Simulation summary

Within RPBE on rescaled r2SCAN geometries, Ar at a vacancy trap on the Zr sublattice of ZrSi₂ in #63 (remark: not checked against measurements) is found to have a log10 of the vacancies per host atom needed to trap half of the Ar (100 °C) of -45.3, a log10 of the vacancies per host atom needed to trap half of the Ar (400 °C) of -25.0 and a log10 of the vacancies per host atom needed to trap half of the Ar (800 °C) of -15.6.
Ar at a vacancy trap on the Pt sublattice of PtAl₂ in #225 was studied in r2SCAN (remark: not checked against measurements; the lowest interstitial has a host atom off its site, which may take a high barrier to reach; in the undisturbed crystal it would dissolve less, bind to vacancies much more strongly and perhaps move faster), where its log10 of the vacancies per host atom needed to trap half of the Ar (100 °C) equals -28.7, its log10 of the vacancies per host atom needed to trap half of the Ar (400 °C) equals -15.8 and its log10 of the vacancies per host atom needed to trap half of the Ar (800 °C) equals -9.9.
Within r2SCAN+rVV10 on rescaled r2SCAN geometries, Ar trapped at a vacancy of Ir in IrO2 in P42/mnm (remark: not checked against measurements) is found to have a log10 of the vacancies per host atom needed to trap half of the Ar (100 °C) of -60.6, a log10 of the vacancies per host atom needed to trap half of the Ar (400 °C) of -33.9 and a log10 of the vacancies per host atom needed to trap half of the Ar (800 °C) of -21.6.
Within r2SCAN+rVV10 on rescaled r2SCAN geometries, Ar at a vacancy trap on the W sublattice of WC in #187 (remark: not checked against measurements; the small cell strains the interstitial, raising its energy) is found to have a log10 of the vacancies per host atom needed to trap half of the Ar (100 °C) of -123.8, a log10 of the vacancies per host atom needed to trap half of the Ar (400 °C) of -68.6 and a log10 of the vacancies per host atom needed to trap half of the Ar (800 °C) of -43.1.
Ar trapped at a vacancy of W in WN in Pm-3m was studied in r2SCAN+rVV10 on rescaled r2SCAN geometries (remark: not checked against measurements; the lowest interstitial has a host atom off its site, which may take a high barrier to reach; in the undisturbed crystal it would dissolve less, bind to vacancies much more strongly and perhaps move faster; the small cell strains the interstitial, raising its energy), where its log10 of the vacancies per host atom needed to trap half of the Ar (100 °C) equals -79.1, its log10 of the vacancies per host atom needed to trap half of the Ar (400 °C) equals -43.9 and its log10 of the vacancies per host atom needed to trap half of the Ar (800 °C) equals -27.6.